H_Mo substitutional defect in the outermost plane of the stepped Mo(321) facet, H sits at the side of the vacancy, whose formation is included | RPBE on rescaled rev-vdW-DF2 geometries (remark: the same calculation in rev-vdW-DF2 missed its lab check on pure metals) | substitution energy (H taken from gaseous ½ H2, Mo returned to solid Mo): -0.23 eV | segregation energy (from the like site 4.0 Å deep, negative if this site is favored): -2.76 eV
Hf substituting for one Si atom at a depth of 2.3 Å in Mo/Si-terminated tetragonal MoSi2(110) | rev-vdW-DF2 (remark: this method missed its lab check on pure metals) | substitution energy (Hf taken from solid Hf, Si returned to solid Si): 1.32 eV | segregation energy (from the like site 4.5 Å deep, negative if this site is favored): -0.19 eV
Ir in place of one Ru atom 3.9 Å below the stepped Ru(10-15) surface | RPBE on rescaled rev-vdW-DF2 geometries (remark: the same calculation in rev-vdW-DF2 missed its lab check on pure metals) | substitution energy (Ir taken from solid Ir, Ru returned to solid Ru): -0.21 eV
Sc in place of one Ti atom 2.2 Å below the Ti(0001) surface | rev-vdW-DF2 (remark: this method missed its lab check on pure metals; magnetic, but relaxed without spin) | substitution energy (Sc taken from solid Sc, Ti returned to solid Ti): 0.33 eV | segregation energy (from the like site 4.5 Å deep, negative if this site is favored): 0.13 eV
Y on Ta's site in amorphous Ta39Al14N47, mean over sites | PBEsol on r2SCAN geometries (remark: not checked against measurements; a learned potential made the glass) | substitution energy (against bulk Y and bulk Ta): -0.41 eV
P in place of one Si atom in the top plane of the Si/Ti-terminated TiSi(210) surface, axes b < c < a | BEEF-vdW on rescaled rev-vdW-DF2 geometries (remark: the same calculation in rev-vdW-DF2 missed its lab check on pure metals) | substitution energy (P taken from gaseous PH3 minus 3/2 H2, Si returned to solid Si): -1.37 eV | segregation energy (from the like site 5.0 Å deep, negative if this site is favored): -0.75 eV
substitutional In on the Ti site 1.0 Å below the Si-terminated C49-TiSi2(021) surface, axes a < c < b, In relaxes off the site | r2SCAN+rVV10 on rescaled rev-vdW-DF2 geometries (remark: the same calculation in rev-vdW-DF2 missed its lab check on pure metals; the real surface would probably be partly covered by its own adatoms) | substitution energy (In taken from gaseous InH3 minus 3/2 H2, Ti returned to solid Ti): 0.27 eV
Sc-terminated ScSi(010) with one Si atom 2.1 Å below the surface replaced by S, axes c < a < b | rev-vdW-DF2 (remark: this method missed its lab check on pure metals; run without spin, though it may be magnetic) | substitution energy (S taken from gaseous H2S minus H2, Si returned to solid Si): -0.99 eV
Sc substituting for one Rh atom 0.7 Å beneath the stepped Rh(211) surface | r2SCAN+rVV10 on rescaled rev-vdW-DF2 geometries (remark: the same calculation in rev-vdW-DF2 missed its lab check on pure metals; the slab may have a lower magnetic state) | substitution energy (Sc taken from solid Sc, Rh returned to solid Rh): -2.98 eV | segregation energy (from the like site 4.5 Å deep, negative if this site is favored): -1.03 eV
Nb in place of one Si atom 1.9 Å below the Si-terminated TaSi2(10-12) surface | r2SCAN+rVV10 on rescaled rev-vdW-DF2 geometries (remark: the same calculation in rev-vdW-DF2 missed its lab check on pure metals) | substitution energy (Nb taken from solid Nb, Si returned to solid Si): 1.79 eV | segregation energy (from the like site 4.2 Å deep, negative if this site is favored): -0.11 eV
single Rh-for-Si substitution 5.0 Å under the mixed Ni–Si termination of NiSi(010), axes b < a < c | r2SCAN+rVV10 on rescaled rev-vdW-DF2 geometries (remark: the same calculation in rev-vdW-DF2 missed its lab check on pure metals) | substitution energy (Rh taken from solid Rh, Si returned to solid Si): 2.01 eV
Zr substituting for one W atom at a depth of 1.2 Å in Si-terminated tetragonal WSi2(112) | r2SCAN+rVV10 on rescaled rev-vdW-DF2 geometries (remark: the same calculation in rev-vdW-DF2 missed its lab check on pure metals) | substitution energy (Zr taken from solid Zr, W returned to solid W): -0.34 eV | segregation energy (from the like site 5.1 Å deep, negative if this site is favored): -0.92 eV